At the AM05 level, the (110) surface plane of fcc palladium (4.2 Å slab) (remark: doubtful: the result may have an error that comes from the set-up or the analysis) shows a near-Fermi-level density of states (DOS, window half-width ≈ 0.2 eV) of 3.416 states/eV per atom.
According to WC, the (0001) surface of Cu3Sn in P63/mmc (4.3 Å film) has a near-Fermi-level density of states (DOS, window half-width ≈ 0.2 eV) of 0.421 states/eV per atom.
At the DFT (PBE) level, the (11-20) surface plane of ordered Hg0.5Cd0.5 in R-3m (7.1 Å slab) shows a near-Fermi-level density of states (DOS, window half-width ≈ 0.2 eV) of 0.308 states/eV per atom.
At the DFT (PBEsol) level, AgSe in F-43m shows a near-Fermi-level density of states (DOS, window half-width ≈ 0.2 eV) of 0.928 states/eV per atom and an average band velocity magnitude at EF of 4.862 10⁵ m/s.
According to DFT (PBE), the (100) surface plane of h-Al2Ti (3.9 Å slab) has a near-Fermi-level density of states (DOS, window half-width ≈ 0.2 eV) of 0.808 states/eV per atom.
At the optB88-vdW level, the (100) surface of Pt2GeSi in Pmma (9.8 Å film) shows a near-Fermi-level density of states (DOS, window half-width ≈ 0.2 eV) of 0.203 states/eV per atom.
At the DFT-LDA level, the (100) surface plane of hafnium germanide Hf3Ge2 in P4/mbm (3.5 Å slab) shows a near-Fermi-level density of states (DOS, window half-width ≈ 0.2 eV) of 1.288 states/eV per atom.
According to DFT (PBEsol), the (010) surface of Ti5VC6 in C2/m (9.0 Å film) has a near-Fermi-level density of states (DOS, window half-width ≈ 0.2 eV) of 0.429 states/eV per atom.
According to DFT (PBE), the (11-20) surface plane of PbSiGe2 in R3m (6.3 Å slab) has a near-Fermi-level density of states (DOS, window half-width ≈ 0.2 eV) of 0.279 states/eV per atom.
According to DFT (PBEsol), the (100) surface of Ba2PdO3 in Immm (5.8 Å film) has a near-Fermi-level density of states (DOS, window half-width ≈ 0.2 eV) of 0.343 states/eV per atom.
At the revPBE level, the (0001) surface plane of rhombohedral bismuth (11.6 Å slab) (remark: doubtful) shows a near-Fermi-level density of states (DOS, window half-width ≈ 0.2 eV) of 0.085 states/eV per atom.
At the r²SCAN+SOC level, the (100) surface of VWMoSi6 in Fmm2 (4.5 Å film) shows a near-Fermi-level density of states (DOS, window half-width ≈ 0.2 eV) of 0.637 states/eV per atom.
According to DFT (PBEsol), intermetallic Cu4Al in R-3m has a near-Fermi-level density of states (DOS, window half-width ≈ 0.2 eV) of 0.300 states/eV per atom.
According to DFT (PBE), the (110) surface plane of manganese chromium germanide MnCrGe2 in Fm-3m (4.1 Å slab) has a near-Fermi-level density of states (DOS, window half-width ≈ 0.2 eV) of 0.597 states/eV per atom, a spin polarization ratio near the Fermi energy of -10.98 % and a largest single-site spin moment (m_max) of 2.924 μB.
At the DFT (PBE) level, the (0001) surface of MoGaSi in P3212 (13.2 Å film) shows a near-Fermi-level density of states (DOS, window half-width ≈ 0.2 eV) of 0.652 states/eV per atom.
According to r2SCAN meta-GGA, the zirconium titanium vanadium nitride ZrTi3VN5 in I4mm has a near-Fermi-level density of states (DOS, window half-width ≈ 0.2 eV) of 0.431 states/eV per atom, a spin polarization ratio near the Fermi energy of 9.00 % and a largest single-site spin moment (m_max) of 1.383 μB.